First-principles data

formula & space group & case & method & remark & result \\
\hline
Zr4PtPd3Si4 & Pm, no. 6 & substitutional vanadium impurity at the Zr site (site 2 of 4), 1 in 8 & LDA & doubtful: it includes the strain energy of another functional's geometry & energy of substitution 2.03 eV \\
Pt4SSe7 & Pm, no. 6 & isolated sheet, 1 layer & rev-vdW-DF2 & doubtful & CBM depth below vacuum 4.68 eV \\
Fe2CoNi & I-4m2, no. 119 & - & MEAM (force field) & - & softest optical mode frequency at q = 0 (negative if unstable) 203.8 cm^-1 \\
Sr4Bi2O & I4/mmm, no. 139 & (100) slab, 7.6 Å film & PBE & - & surface energy γ 0.72 J/m² \\
CoCu3 & Fm-3m, no. 225 & (110) slab, 8.1 Å film & PBE & - & E_vac − EF 4.68 eV \\
2H-molybdenum diselenide & - & substitutional Sb impurity at the Mo site, 1 in 8 & rev-vdW-DF2 & - & net spin magnetisation per cell 0.988 μ_B; maximum site-projected spin moment 0.234 μ_B \\
PtPdSi2 & Pmc21, no. 26 & (010) slab, 6.1 Å film & PBE & - & surface energy γ 1.82 J/m² \\
InGaAl2O6 & R3, no. 146 & neutral vacancy on the Ga sublattice, 40-atom cell & PBEsol & - & net spin magnetisation per cell 3 μ_B; maximum site-projected spin moment 0.347 μ_B \\